Simulation summary

- cubic yttria, Cu dopant on an Y site (CuY), charge +2, spin 1, on the Y site with 6 O at a mean 2.28 Å, about C1 symmetry, nucleus: Y with 6 O at 2.18 to 2.36 Å, 2.27 Å from the atom with the most spin: HSE06 (remark: hardly checked against measurements for such a metal; a lower, rearranged state exists; the isotropic part lacks core polarization) ⁸⁹Y hyperfine A-tensor eigenvalue of smallest magnitude 3.34 MHz, ⁸⁹Y HFC principal value (middle in magnitude) 6.35 MHz, largest-magnitude principal component of A(⁸⁹Y) 6.81 MHz